First-principles data

Q: What does HISS give for tetragonal tantalum iridium ruthenium germanide Ta$_2$Ir$_5$RuGe$_4$ (space group I4/mmm)?
A: The computed band-gap energy is 0.00 eV.

Task: estimate the evGW0@r2SCAN result for orthorhombic cadmium mercury zinc selenide CdHg$_2$Zn$_3$Se$_6$ (space group Pmm2).
Answer: computed direct band gap 1.099 eV and 50th-percentile optical transition energy 5.427 eV

Task: estimate the r2SCAN result for tetragonal OS$_2$Sc$_2$ (space group P4/nmm) (biaxial ε$_∥$ = +2.4%, (001) plane).
Answer: cell volume per atom 17.8 A^3/atom

Task: estimate the PBEsol result for rhombohedral BrCl$_2$Rb (space group R-3m).
Answer: computed band-gap energy 2.24 eV

Q: What does r2SCAN give for orthorhombic manganese phosphide Mn$_3$P$_4$ (space group Immm)?
A: The density of electronic states g(E) within roughly 0.2 eV on either side of the Fermi level is 0.554 states/eV per atom, the spin polarisation of the electronic states near the Fermi level is -25.88 % and the highest spin magnetic moment among all atomic sites is 3.794 μ_B.

Q: What does LDA give for monoclinic Cl$_4$H$_2$Si$_2$ (space group P2$_1$/c)?
A: The average electron effective mass is 1.21 m_0.

Q: What does PBEsol give for BeHgZn3Te5 (space group Imm2)?
A: The hole effective mass (harmonic mean over directions) is 0.183 m_0, the Voigt–Reuss–Hill shear modulus is 23.37 GPa, the Young's modulus (Voigt–Reuss–Hill average) is 60.73 GPa, the isotropic Poisson ratio (VRH) is 0.299 and the longitudinal acoustic velocity (polycrystalline average) is 3.629 km s⁻¹.

Task: estimate the rVV10 result for orthorhombic C$_8$O$_4$Te$_2$ (space group Pca2$_1$).
Answer: E$_f$ -0.05 eV atom⁻¹

Task: estimate the PET-OMat-S (machine-learned potential) result for rhombohedral titanium vanadium carbide Ti$_2$V$_2$C$_3$ (space group R-3m).
Answer: E$_f$ -0.59 eV atom⁻¹

Q: What does v2-sregTM give for TiNbNi2Cu2 (space group P-3m1)?
A: The density of electronic states g(E) within roughly 0.2 eV on either side of the Fermi level is 0.980 states/eV per atom.

Task: estimate the PBEsol result for trigonal potassium thallium zinc phosphide KTlZn$_2$P$_2$ (space group P-3m1) (using the RbTlZn$_2$P$_2$ cell parameters).
Answer: Voigt–Reuss–Hill shear modulus 25.61 GPa, Young's modulus (Voigt–Reuss–Hill average) 63.10 GPa, c$_{11}$ 114.3 GPa, c$_{12}$ 37.48 GPa and c$_{13}$ 11.50 GPa

Task: estimate the LDA result for orthorhombic cesium hafnium oxide Cs$_2$HfO$_3$ (space group Cmcm) (remark: doubtful: it includes the strain energy of another functional's geometry).
Answer: E$_f$ -2.76 eV atom⁻¹

Task: estimate the r2SCAN result for hexagonal ytterbium palladium arsenide YbPdAs (space group P-62m) (under an applied pressure of 6 GPa).
Answer: mass density 10.99 g/cm3

Task: estimate the PET-OMat-S (machine-learned potential) result for orthorhombic sodium lead iodide Na$_2$PbI$_4$ (space group Imma) (Imma atomic arrangement with 62% mixed pairs).
Answer: K$_0$ 14 GPa

Q: What does Stillinger-Weber (force field) give for orthorhombic ordered Hg$_{0.75}$Zn$_{0.25}$Se (space group Amm2) (+1.5% biaxial (100) strain at constant perpendicular cell length)?
A: The strain energy E$_s$ is 4.677 meV/atom and the mean in-plane stress (negative in compression) is 1.828 GPa.

Task: estimate the HSE06 result for monoclinic palladium tin phosphide PdSn$_3$P$_4$ (space group Pc).
Answer: density of electronic states g(E) within roughly 0.4 eV on either side of the Fermi level 0.182 states/eV per atom